First-principles data

| Compound | Space group | Functional | Volume [A^3/atom] |
|---|---|---|---|
| Ca2ThSb2I2 | R-3m | r2SCAN+rVV10 | 36.1 |
| Ge2SeS | Pmc2_1 | DFT-r2SCAN | 23.4 |
| BaSrO2 | Fd-3m | DFT-HSE06 | 19.1 |
| NaBa2Nb3O10 | I-4m2 | DFT-r2SCAN | 14.9 |